fluorite-type AuAl2, Mo_Au, 6.25% Mo; rMS-RPBEl; average DOS within approximately ±0.4 eV of the Fermi level: 0.379 states/eV per atom
tetragonal CeNiSb2 in P4/nmm, no. 129; AM05; average DOS within approximately ±0.4 eV of the Fermi level: 2.611 states/eV per atom
orthorhombic Ba3NiRu2Ir3Sb6 in F222, no. 22; HSE06; average DOS within approximately ±0.4 eV of the Fermi level: 0.458 states/eV per atom
Cu2Si in P-62m, neutral H interstitial, 27-atom cell; PBEsol; average DOS within approximately ±0.4 eV of the Fermi level: 0.269 states/eV per atom
monoclinic NiSnTe4 in P2/m, no. 10; r²SCAN; average DOS within approximately ±0.4 eV of the Fermi level: 0.491 states/eV per atom
cubic Mg7In in Fm-3m, no. 225, neutral V_In, 64-atom cell; optB88-vdW (remark: doubtful); average DOS within approximately ±0.4 eV of the Fermi level: 0.431 states/eV per atom
Sc4BiTe2Se in I4/mmm; LDA; average DOS within approximately ±0.4 eV of the Fermi level: 0.676 states/eV per atom
rhombohedral Hf5Ti2C3N4 in R3m, no. 160; PBEsol; average DOS within approximately ±0.4 eV of the Fermi level: 0.272 states/eV per atom
orthorhombic CaPd2Sb in Pnma, no. 62, La_Ca, 1 in 8; PBEsol; average DOS within approximately ±0.4 eV of the Fermi level: 0.328 states/eV per atom
Cr3Ge in Pm-3n, Ga substituting for Cr, 1 in 24; LDA; average DOS within approximately ±0.4 eV of the Fermi level: 0.806 states/eV per atom
rhombohedral SrIrZn2 in R3m, no. 160, Y_Sr, 1 in 8; r²SCAN; average DOS within approximately ±0.4 eV of the Fermi level: 0.437 states/eV per atom
trigonal Ti10Sn7 in P-31m, no. 162; PBEsol; average DOS within approximately ±0.4 eV of the Fermi level: 0.884 states/eV per atom
β-MoB2, Zn_Mo, 1 in 8; HSE06; average DOS within approximately ±0.4 eV of the Fermi level: 0.176 states/eV per atom
monoclinic LaZrTe3 in C2/m, no. 12; r²SCAN; average DOS within approximately ±0.4 eV of the Fermi level: 0.526 states/eV per atom
tetragonal Mg5RhCu4 in P4/mmm, no. 123, neutral V_Cu (14-fold site), 40-atom cell; PBEsol; average DOS within approximately ±0.4 eV of the Fermi level: 0.328 states/eV per atom
monoclinic Pd3AuTe8 in C2/m, no. 12, neutral V_Pd (site 2 of 2), 36-atom cell; mBEEF; average DOS within approximately ±0.4 eV of the Fermi level: 0.497 states/eV per atom
monoclinic Ta5Ru6Pt in C2/m, no. 12, neutral V_Ru (next to 1 Pt, 5 Ru and 7 Ta), 24-atom cell; HSE06; average DOS within approximately ±0.4 eV of the Fermi level: 0.363 states/eV per atom
L12 PdCu3, Ir_Pd, 1 in 8; PBEsol; average DOS within approximately ±0.4 eV of the Fermi level: 0.490 states/eV per atom
monoclinic Mn2CoPtNi8 in P2/m, no. 10; HISS (remark: doubtful: it relaxed to a cell whose proportions differ from the given one's by over 8%); average DOS within approximately ±0.4 eV of the Fermi level: 0.237 states/eV per atom; near-E_F spin polarization: -16.91 %; largest local spin magnetic moment μ_spin: 4.277 μ_B
antiperovskite La3AlN in Pm-3m, no. 221; optB88-vdW; average DOS within approximately ±0.4 eV of the Fermi level: 0.604 states/eV per atom
triclinic Fe4Pt4Ni5 in P-1, no. 2, Ga_Ni (next to 4 Fe and 8 Ni), 1 in 10; PBEsol; average DOS within approximately ±0.4 eV of the Fermi level: 0.933 states/eV per atom; near-E_F spin polarization: -44.31 %; net magnetic moment of the simulation cell (spin only): 30.54 μ_B; largest local spin magnetic moment μ_spin: 2.900 μ_B
2H-NbSe2, Te_Nb, 1 in 8; rev-vdW-DF2; average DOS within approximately ±0.4 eV of the Fermi level: 0.616 states/eV per atom
cubic TiFeNiAl in F-43m, no. 216; BLYP; average DOS within approximately ±0.4 eV of the Fermi level: 0.717 states/eV per atom; near-E_F spin polarization: 12.31 %; largest local spin magnetic moment μ_spin: 0.482 μ_B
Mn2CuGe in P4/mmm, neutral H interstitial, 32-atom cell; PBEsol; average DOS within approximately ±0.4 eV of the Fermi level: 0.590 states/eV per atom; near-E_F spin polarization: -8.71 %; net magnetic moment of the simulation cell (spin only): 39.16 μ_B; largest local spin magnetic moment μ_spin: 2.487 μ_B